DFT-r2SCAN gives a neutral tin monovacancy in Na-Pd-Sn compound NaPd6Sn4 (P-6m2) a total magnetic moment change ΔM upon vacancy formation of 0.00 μB.

DFT-r2SCAN gives a neutral oxygen monovacancy in double perovskite TiZnLa2O6 a total magnetic moment change ΔM upon vacancy formation of 0.00 μB.

r²SCAN+rVV10 gives a neutral selenium monovacancy in cadmium beryllium selenide Cd3BeSe4 (I-42m) a total magnetic moment change ΔM upon vacancy formation of 0.00 μB.

DFT-r2SCAN predicts that a neutral selenium monovacancy in PdAsSe (P213) has a total magnetic moment change ΔM upon vacancy formation of 0.00 μB.

DFT-r2SCAN gives a neutral manganese monovacancy in Mn-Co-Al compound MnCoAl5 (Cmcm) a total magnetic moment change ΔM upon vacancy formation of 2.88 μB.

DFT-r2SCAN gives a neutral Y vacancy in Gd3YO6 (Ia-3) a total magnetic moment change ΔM upon vacancy formation of 1 μB.

r²SCAN+rVV10 predicts that a neutral mercury monovacancy in ordered HgTe0.5S0.5 (R3m) has a total magnetic moment change ΔM upon vacancy formation of 0.00 μB.

DFT-r2SCAN predicts that a neutral oxygen monovacancy in yttrium indium oxide Y3InO6 (P1) has a total magnetic moment change ΔM upon vacancy formation of 0.00 μB.

DFT-r2SCAN predicts that a neutral copper monovacancy in yttrium copper telluride YCuTe2 (P2/m) has a total magnetic moment change ΔM upon vacancy formation of 0.00 μB.

DFT-r2SCAN predicts that a neutral Mn vacancy in MnGa4 (Im-3m) has a total magnetic moment change ΔM upon vacancy formation of 3.95 μB.

DFT-r2SCAN gives a neutral zirconium monovacancy in calcium zirconium oxide CaZrO3 (R3c) a total magnetic moment change ΔM upon vacancy formation of 0.00 μB.

DFT-r2SCAN gives a neutral palladium monovacancy in potassium palladium antimonide K2Pd2Sb (R-3m) a total magnetic moment change ΔM upon vacancy formation of 0.01 μB.